Simulation summary

Within PBEsol, MgPt₄Ag (F-43m) is found to have a bulk modulus of 186 GPa.
zirconium tin carbide (P6₃/mmc) (at the lattice parameters of Zr₂GeC) was studied in r2SCAN, where its bulk modulus equals 204 GPa.
Within SevenNet-l3i5 (machine-learned potential), cadmium(II) telluride (P6₄22) is found to have a bulk modulus of 41 GPa. Experiment gives CdTe (phase not stated) a bulk modulus of 44.5 GPa (4 K, adiabatic).
Within PET-OMat-S (machine-learned potential), MoMnFeZn (F-43m) (on the lattice of MoMnFeAl) is found to have a bulk modulus of 207 GPa.
Within PET-OMat-S (machine-learned potential), Hg₃Zn₂Te₅ (Cm) is found to have a bulk modulus of 36 GPa.
Within PET-OMat-S (machine-learned potential), PtCuAl₂ (Cmme) is found to have a bulk modulus of 148 GPa.
Within HSE06, TaIr₂ (Fd-3m) is found to have a bulk modulus of 330 GPa.
Sr₂AuAl (Amm2) was studied in HSEsol, where its bulk modulus equals 34 GPa.